Calculated properties

[r2SCAN+rVV10] Sc-doped, O-deficient anatase TiO₂ (2 Sc_Ti + 1 V_O in 8 f.u.), lowest in energy of the arrangements tried, cell shape and volume relaxed, space group P1, parent anatase cell axes with a ≤ b (remark: this method missed its lab check; the anatase cell is probably only metastable; the anatase cell is partly reconstructed): soft TO mode frequency for E ∥ a = 400 cm⁻¹, soft TO mode frequency for E ∥ b = 342 cm⁻¹, soft phonon frequency for polarization along c = 239 cm⁻¹, soft-mode dielectric strength normalised to the sum over all polar phonons (E ∥ a) = 0.17, fractional soft-mode contribution to ε_ion along b = 0.12, soft-mode share of the c-axis lattice permittivity = 0.11
[HSE] Ta- and N-doped o-Hf₀.₅Zr₀.₅O₂ (Pca2₁), Ta on 6.25% of cation sites and N on 3.12% of anion sites, fully relaxed (zero stress), one Hf₁₅Zr₁₅Ta₂O₆₂N₂ SQS realization, single ferroelectric domain, Voigt axes 1 ∥ long lattice vector and 3 ∥ P counted from fluorite (remark: not checked against measurements): 33 component of the piezoelectric strain tensor d = -1.3 pm/V, 31 component of the piezoelectric strain tensor d = -4.8 pm/V, 32 component of the piezoelectric strain tensor d = -1.9 pm/V, 15 component of the piezoelectric strain tensor d = -4.5 pm/V, 24 component of the piezoelectric strain tensor d = 6.5 pm/V, thin-film piezoelectric coefficient d33,f along c, substrate-clamped = -3.14 pm/V
[transition-state theory on rev-vdW-DF2//r2SCAN+rVV10] clean (111) facet of Cu, reaction Ru(EtCp)2 → C14H17Ru* + H* (by C-H scission; Ru(EtCp)2 = bis(ethylcyclopentadienyl)ruthenium) at a full inhibitor layer of trichloro(propyl)silane (bound by Si(nPr)Cl3 → SiC3H7Cl2* + Cl*; 2.0 per nm²), in-plane cell area 1.48 nm², pressure of the gas 10 Pa (remark: not checked against measurements; an unconfirmed saddle; the inhibitors move aside, over an unknown barrier; with estimated vibrations): Arrhenius activation energy of the reaction from the adsorbed state at 250 °C = 1.28 eV, base-10 logarithm of the unimolecular rate constant from the adsorbed state in s⁻¹ at 250 °C = 1.5, log10(k_rev/s⁻¹) at 250 °C = 11.8, log10 γ (γ = reaction probability per collision) at 250 °C = -10.2
[HSE06 on r2SCAN geometries] amorphous InGaZnO4, Zn atom (bonded to 4 O; 2.50 Å from the defect) at interstitial H (charge +1; as a hydroxyl; nearest metals Zn at 2.5 Å, Ga at 2.5 Å, In at 2.6 Å, Zn at 2.6 Å and In at 2.9 Å) (remark: such values missed their lab check; a learned potential made the glass; includes a lasting rearrangement of the glass): C_Q(⁶⁷Zn) = 21.5 MHz